First-principles data

## Fe2AuCo2NiGa2 in P-4m2, tetragonal
PBEsol results
remark: without LO-TO splitting
highest zone-center phonon: 268 cm-1

## YAlN2 in C2/m, monoclinic
SevenNet-0 (machine-learned potential) results
volume: 12.0 Å³/atom